With r2SCAN with HSE06 band edges, we obtain for a potassium dopant on a carbon site (K_C) in beta-SiC (remark: may be too deep; only probably shallow) a (+/0) thermodynamic transition level above the valence band edge of 2.15 eV and a (+/0) thermodynamic transition level below the conduction band edge of 0.07 eV.
With r2SCAN with HSE06 band edges, we obtain for phosphorus in an interstitial position (Pᵢ) in c-BN (remark: a lower state may be missing; an unsure finite-size correction; the host's gap may be too narrow; the guest may have taken a host atom's site) a (3+/+) thermodynamic transition level above the valence band edge of 1.92 eV and a (3+/+) thermodynamic transition level below the conduction band edge of 3.87 eV.
With r2SCAN+rVV10 with HSE06 band edges + a hydrogenic model with r2SCAN's band mass, we obtain for N on Te's site in trigonal Te (P3121) (remark: an unsure finite-size correction; spin-orbit coupling matters here, and is left out; this method missed its lab check) a (0/-) thermodynamic transition level above the valence band edge of 0.00 eV and a (0/-) thermodynamic transition level below the conduction band edge of 0.61 eV.
With DD-RSH-CAM, we obtain for Gd on Al's site in α-Al2O3 (R-3c) (remark: the host's gap may be too wide; the carriers may be the host's own; 4f levels left out) a (0/2-) thermodynamic transition level above the valence band edge of 9.56 eV and a (0/2-) thermodynamic transition level below the conduction band edge of 0.42 eV.
Calculations on Tl_i in a-SiN:H ([H] = 20 at.%) (mean of per-cell minimum-energy sites) with DD-PBE0 on r2SCAN geometries (remark: not checked against measurements; the glass is a bond-switching model; the guest binds to a flaw of the glass in some cells) yield a (3+/+) thermodynamic transition level above the valence band edge of 1.64 eV and a (+/0) thermodynamic transition level above the valence band edge of 4.11 eV.
Calculations on a nitrogen dopant on an oxygen site (N_O) in ferroelectric LiTaO₃ with G₀W₀@r2SCAN + r2SCAN relaxation energies (remark: an unsure finite-size correction; the host's gap is unsure; not converged with the cell's size; not checked against measurements) yield a (5+/4+) thermodynamic transition level above the valence band edge of 1.49 eV.
Calculations on free-standing 1T-HfS₂ monolayer with P at the S site with r2SCAN+rVV10 with spin–orbit coupling (remark: such values missed their lab check) yield a (2+/+) thermodynamic transition level above the valence band edge of -0.31 eV, a (2+/+) thermodynamic transition level below the conduction band edge of 1.87 eV, a (+2/+1) charge transition level relative to the vacuum level of -6.95 eV, a (+/-) thermodynamic transition level above the valence band edge of 0.31 eV, a (+/-) thermodynamic transition level below the conduction band edge of 1.25 eV and a (+1/-1) charge transition level relative to the vacuum level of -6.33 eV.
With r2SCAN+rVV10 with spin–orbit coupling, we obtain for bismuth adatom on free-standing single-layer phosphorene (remark: such values missed their lab check) a (+/0) thermodynamic transition level above the valence band edge of 0.40 eV, a (+/0) thermodynamic transition level below the conduction band edge of 0.63 eV, a (+1/0) charge transition level relative to the vacuum level of -4.79 eV, a (0/-) thermodynamic transition level above the valence band edge of 1.24 eV, a (0/-) thermodynamic transition level below the conduction band edge of -0.21 eV and a (0/-1) charge transition level relative to the vacuum level of -3.95 eV.
Calculations on a potassium dopant on a tungsten site (K_W) in 2H-WS₂ (P6₃/mmc, no. 194) with DD-RSH-CAM (remark: not converged with the cell's size; a charge may not be stable; a lower state may be missing) yield a (2-/3-) thermodynamic transition level above the valence band edge of 1.60 eV and a (2-/3-) thermodynamic transition level below the conduction band edge of 0.01 eV.
Calculations on Ni on Pt's site in free-standing monolayer 1T-PtS2 with r2SCAN+rVV10 with spin–orbit coupling (remark: such values missed their lab check) yield a (+/0) thermodynamic transition level above the valence band edge of -0.37 eV, a (+/0) thermodynamic transition level below the conduction band edge of 2.39 eV, a (+1/0) charge transition level relative to the vacuum level of -6.97 eV, a (0/-) thermodynamic transition level above the valence band edge of 1.68 eV, a (0/-) thermodynamic transition level below the conduction band edge of 0.33 eV and a (0/-1) charge transition level relative to the vacuum level of -4.92 eV.
With r2SCAN meta-GGA, we obtain for gold in an interstitial position (Auᵢ) in β-Si₃N₄ (total magnetic moment 1 μB for q = 0 and 0 μB for q = -1) (remark: this method missed its lab check) a (0/-) thermodynamic transition level above the valence band edge of 2.71 eV and a (0/-) thermodynamic transition level below the conduction band edge of 2.28 eV.
With DD-r2SCAN, we obtain for Ga on N's site in wurtzite GaN (P63mc) (in its lowest form at each charge) (remark: not checked against measurements) a (0/-) thermodynamic transition level above the valence band edge of 2.96 eV, a linear pressure coefficient of ε(0/-1) − E_VBM of 9 meV/GPa and a pressure coefficient of the depth of the (0/-1) charge transition level below the conduction band edge of 29 meV/GPa.
With r2SCAN with HSE06 band edges, we obtain for a tantalum dopant on a beryllium site (Ta_Be) in alpha-BeO (remark: spin-orbit coupling matters here, and is left out; less sure for a partly filled d or f shell; the host's gap may be too narrow) a (+/0) thermodynamic transition level above the valence band edge of 6.82 eV, a (+/0) thermodynamic transition level below the conduction band edge of 2.74 eV, a (0/-) thermodynamic transition level above the valence band edge of 7.57 eV and a (0/-) thermodynamic transition level below the conduction band edge of 1.99 eV.
Calculations on a vanadium dopant on a silicon site in α-quartz SiO₂ (P3₂21, no. 154) with DD-RSH-CAM (remark: less sure for a partly filled d or f shell; the host's gap may be too wide; this method missed its lab check) yield a (+/0) thermodynamic transition level above the valence band edge of 3.77 eV, a (+/0) thermodynamic transition level below the conduction band edge of 7.16 eV, a (0/-) thermodynamic transition level above the valence band edge of 6.03 eV, a (0/-) thermodynamic transition level below the conduction band edge of 4.89 eV, a (-/2-) thermodynamic transition level above the valence band edge of 10.61 eV and a (-/2-) thermodynamic transition level below the conduction band edge of 0.31 eV.
With r2SCAN+rVV10, we obtain for Ge on Sn's site beside a vacancy of S in free-standing monolayer 1T-SnS2 (remark: such values missed their lab check) a (2+/+) thermodynamic transition level above the valence band edge of 0.60 eV, a (2+/+) thermodynamic transition level below the conduction band edge of 1.35 eV, a (+2/+1) charge transition level relative to the vacuum level of -6.51 eV, a (+/0) thermodynamic transition level above the valence band edge of 1.03 eV, a (+/0) thermodynamic transition level below the conduction band edge of 0.93 eV and a (+1/0) charge transition level relative to the vacuum level of -6.09 eV.
Calculations on interstitial O in amorphous In-Ga-Zn oxide (In:Ga:Zn = 1:3:6) (at a site where it rests at charge 0 as a peroxide ion, with O bonded to Ga at 1.88 Å, Zn at 2.04 Å, and O bonded to Ga at 1.99 Å, Zn at 2.00 Å) with HSE06 hybrid DFT (remark: a learned potential made the glass; not checked against measurements, and a related check on crystals missed; one site in one model) yield a (0/2-) thermodynamic transition level above the valence band edge of 1.53 eV.
With HSE06 hybrid DFT, we obtain for a molybdenum dopant on an yttrium site (Mo_Y) in trigonal YOF (remark: less sure for a partly filled d or f shell; a charge may not be stable; the carriers may be the host's own; the host's gap may be too narrow) a (2-/3-) thermodynamic transition level above the valence band edge of 6.61 eV and a (2-/3-) thermodynamic transition level below the conduction band edge of 0.02 eV.
With r2SCAN with HSE06 band edges + a polaron self-interaction correction, we obtain for a zirconium dopant on a germanium site (Zr_Ge) in rutile GeO₂ (remark: less sure for a partly filled d or f shell; the host's gap may be too narrow) a (+/0) thermodynamic transition level above the valence band edge of 0.13 eV and a (+/0) thermodynamic transition level below the conduction band edge of 3.63 eV.
Calculations on an excess Mo atom in non-crystalline La₂O₃ (mean of per-cell minimum-energy sites) with PBEsol on r2SCAN geometries (remark: not checked against measurements; a learned potential made the glass; charge or spin leaves the guest in some cells; this method may prefer other sites) yield a (3+/2+) thermodynamic transition level above the valence band edge of 2.50 eV and a (2+/+) thermodynamic transition level above the valence band edge of 2.60 eV.
Calculations on a sulfur dopant on a silicon site (S_Si) in zincblende SiGe (chemically ordered alloy, most stable configuration at every charge state) with HSE06 hybrid DFT (remark: not checked against measurements) yield a (+/0) thermodynamic transition level above the valence band edge of 0.75 eV, a linear pressure coefficient of ε(+1/0) − E_VBM of 0 meV/GPa and a pressure coefficient of the depth of the (+1/0) charge transition level below the conduction band edge of -17 meV/GPa.
Calculations on N on Se's site in free-standing monolayer GeSe (puckered) with r2SCAN+rVV10 with spin–orbit coupling (remark: such values missed their lab check) yield a (+/0) thermodynamic transition level above the valence band edge of -0.34 eV, a (+/0) thermodynamic transition level below the conduction band edge of 1.90 eV, a (+1/0) charge transition level relative to the vacuum level of -5.31 eV, a (0/-) thermodynamic transition level above the valence band edge of 0.41 eV, a (0/-) thermodynamic transition level below the conduction band edge of 1.16 eV and a (0/-1) charge transition level relative to the vacuum level of -4.56 eV.
Calculations on tungsten in an interstitial position (Wᵢ) in rhombohedral AlF₃ with r2SCAN with HSE06 band edges (remark: a lower state may be missing; not converged with the cell's size; spin-orbit coupling matters here, and is left out; less sure for a partly filled d or f shell; the host's gap may be too narrow) yield a (+/0) thermodynamic transition level above the valence band edge of 7.04 eV, a (+/0) thermodynamic transition level below the conduction band edge of 3.48 eV, a (0/-) thermodynamic transition level above the valence band edge of 9.05 eV, a (0/-) thermodynamic transition level below the conduction band edge of 1.47 eV, a (-/2-) thermodynamic transition level above the valence band edge of 9.61 eV and a (-/2-) thermodynamic transition level below the conduction band edge of 0.91 eV.
With dielectric-dependent range-separated hybrid r2SCAN, we obtain for the Ni interstitial embedded within the layer of free-standing monolayer GaSe (remark: such values missed their lab check) a (+/0) thermodynamic transition level above the valence band edge of 1.46 eV, a (+/0) thermodynamic transition level below the conduction band edge of 2.27 eV, a (+1/0) charge transition level relative to the vacuum level of -5.33 eV, a (0/-) thermodynamic transition level above the valence band edge of 3.43 eV, a (0/-) thermodynamic transition level below the conduction band edge of 0.30 eV and a (0/-1) charge transition level relative to the vacuum level of -3.36 eV.
Calculations on Au adatom on freestanding monolayer 1T-HfSe₂ with dielectric-dependent range-separated hybrid r2SCAN (remark: such values missed their lab check) yield a (+/0) thermodynamic transition level above the valence band edge of 1.47 eV, a (+/0) thermodynamic transition level below the conduction band edge of 0.58 eV, a (+1/0) charge transition level relative to the vacuum level of -5.02 eV, a (0/-) thermodynamic transition level above the valence band edge of 1.58 eV, a (0/-) thermodynamic transition level below the conduction band edge of 0.47 eV and a (0/-1) charge transition level relative to the vacuum level of -4.91 eV.